Computed values

At the PET-OMAD-S (machine-learned potential) level, MgCdZn2S4 [I-42m] shows a second-order elastic constant C44 of 32.15 GPa, an isotropic Poisson ratio (VRH) of 0.340, a v_L (polycrystal) of 5.035 km/s, a transverse wave speed c_T in a polycrystalline solid of 2.478 km/s and a Debye temperature from elastic constants of 298.8 K.

According to SevenNet-l3i5 (machine-learned potential), Ru4Pd5 [I4/mmm] has a second-order elastic constant C44 of 79.69 GPa, an isotropic Poisson ratio (VRH) of 0.363, a v_L (polycrystal) of 4.880 km/s, a transverse wave speed c_T in a polycrystalline solid of 2.263 km/s and a Debye temperature from elastic constants of 308.7 K.

At the MACE-MPA-0 (machine-learned potential) level, CuRhF6 [P-31c] shows a second-order elastic constant C44 of 23.15 GPa, an isotropic Poisson ratio (VRH) of 0.225, a v_L (polycrystal) of 3.799 km/s, a transverse wave speed c_T in a polycrystalline solid of 2.263 km/s and a Debye temperature from elastic constants of 319.8 K.

At the SevenNet-l3i5 (machine-learned potential) level, FePdF6 [R-3] shows a second-order elastic constant C44 of 31.10 GPa, an isotropic Poisson ratio (VRH) of 0.104, a v_L (polycrystal) of 3.296 km/s, a transverse wave speed c_T in a polycrystalline solid of 2.192 km/s and a Debye temperature from elastic constants of 297.2 K.

At the PET-MAD-S 1.6 (machine-learned potential) level, InAl3PAs3 [P3m1] shows a second-order elastic constant C44 of 29.66 GPa, an isotropic Poisson ratio (VRH) of 0.272, an empirical-model Hv of 5.492 GPa, a v_L (polycrystal) of 5.413 km/s, a transverse wave speed c_T in a polycrystalline solid of 3.027 km/s and a Debye temperature from elastic constants of 349.7 K.

According to SevenNet-l3i5 (machine-learned potential), ZnSc2O [R-3m] (remark: doubtful: it relaxed to a cell whose proportions differ from the given one's by over 8%) has a second-order elastic constant C44 of 72.15 GPa, an isotropic Poisson ratio (VRH) of 0.311, a v_L (polycrystal) of 7.339 km/s, a transverse wave speed c_T in a polycrystalline solid of 3.846 km/s and a Debye temperature from elastic constants of 506.5 K.

At the PET-OMat-S (machine-learned potential) level, EuAg2Ga2 [I4/mmm] shows a second-order elastic constant C44 of 26.87 GPa, an isotropic Poisson ratio (VRH) of 0.362, a v_L (polycrystal) of 3.188 km/s, a transverse wave speed c_T in a polycrystalline solid of 1.482 km/s and a Debye temperature from elastic constants of 178.5 K.

At the MACE-MPA-0 (machine-learned potential) level, CaPt2GaPb [P4/nmm] shows a second-order elastic constant C44 of 4.71 GPa, an isotropic Poisson ratio (VRH) of 0.453, a v_L (polycrystal) of 2.692 km/s, a transverse wave speed c_T in a polycrystalline solid of 0.790 km/s and a Debye temperature from elastic constants of 96.11 K.

According to MACE-MPA-0 (machine-learned potential), NbMo6 [R-3m] has a second-order elastic constant C44 of 139.7 GPa, an isotropic Poisson ratio (VRH) of 0.343, a v_L (polycrystal) of 6.760 km/s, a transverse wave speed c_T in a polycrystalline solid of 3.308 km/s and a Debye temperature from elastic constants of 438.9 K.

At the SevenNet-l3i5 (machine-learned potential) level, In3Ga4Sb4As3 [R3m] shows a second-order elastic constant C44 of 15.38 GPa, an isotropic Poisson ratio (VRH) of 0.307, an empirical-model Hv of 2.579 GPa, a v_L (polycrystal) of 3.406 km/s, a transverse wave speed c_T in a polycrystalline solid of 1.796 km/s and a Debye temperature from elastic constants of 192.6 K.

At the HSE level, RbKCdTe [F-43m] shows a second-order elastic constant C44 of 9.57 GPa, an isotropic Poisson ratio (VRH) of 0.258, a v_L (polycrystal) of 2.512 km/s, a transverse wave speed c_T in a polycrystalline solid of 1.435 km/s and a Debye temperature from elastic constants of 139.3 K.

According to EAM (force field), CoPtCu6 [P-6m2] (on the lattice of CoPtNi6) has a second-order elastic constant C44 of 60.63 GPa, an isotropic Poisson ratio (VRH) of 0.335, a v_L (polycrystal) of 4.961 km/s, a transverse wave speed c_T in a polycrystalline solid of 2.471 km/s and a Debye temperature from elastic constants of 369.6 K.